- an O vacancy with added NH near the interface of orthorhombic HfO2(100) on amorphous SiO2, 0.7 Å into the orthorhombic HfO2 from interface 1: HISS (remark: one site in one model; a lower state of another sort isn't counted; not checked against measurements) binding energy (positive if bound) relative to a free NH radical (Fermi level at mid-gap of orthorhombic HfO2) 2.93 eV
- oxygen vacancy complexed with NH in the vicinity of the SiO2/InGaZnO4 interface (both amorphous, model 2), 6.6 Å from interface 1 on the amorphous InGaZnO4 side: HISS (remark: one site in one model; a nearby site is lower; a lower state of another sort isn't counted; a lower structure may be missing; the passivant doesn't stay bonded at the defect; its depth differs with its charge; not checked against measurements) binding energy (positive if bound) relative to a free NH radical, charge +2 before and after 2.49 eV, energy released on binding a free NH radical with the Fermi level at the top of the amorphous InGaZnO4 valence band 2.49 eV
- O vacancy plus added NH near the interface between amorphous HfO2 and the amorphous In2O3 beneath it, 1.0 Å from interface 1 on the amorphous HfO2 side: DFT-r2SCAN (remark: one site in one model; a lower structure may be missing; the passivant doesn't stay bonded at the defect; the defect moves or rebonds away from this site; a nearby site is lower; a lower state of another sort isn't counted; includes a wider rearrangement of the stack; its depth differs with its charge; not checked against measurements) energy released on binding a free NH radical with the Fermi level at the top of the amorphous In2O3 valence band 5.69 eV, E_bind relative to a free NH radical (EF = EV + Eg/2 in amorphous In2O3, positive if exothermic) 3.80 eV
- an O vacancy with added NH near the interface of amorphous HfO2 on amorphous InGa3Zn2O8, 0.7 Å into the amorphous InGa3Zn2O8 from interface 1: HISS (remark: one site in one model; a nearby site is lower; a lower state of another sort isn't counted; a lower structure may be missing; the passivant doesn't stay bonded at the defect; the defect moves or rebonds away from this site; includes a wider rearrangement of the stack; not checked against measurements) energy released on binding a free NH radical with the Fermi level at the top of the amorphous InGa3Zn2O8 valence band 13.85 eV, E_bind relative to a free NH radical (EF = EV + Eg/2 in amorphous InGa3Zn2O8, positive if exothermic) 6.23 eV
- an O vacancy with added NH near the interface of SiO2 on the polar faces of 4H-SiC, 0.7 Å into the amorphous SiO2 from interface 2, the C face, (000-1), of 4H-SiC against SiO2: DFT-r2SCAN (remark: one site in one model; its rebonding leaves an atom further out short of a bond; not checked against measurements) binding energy (positive if bound) relative to a free NH radical, charge -1 before and after 4.63 eV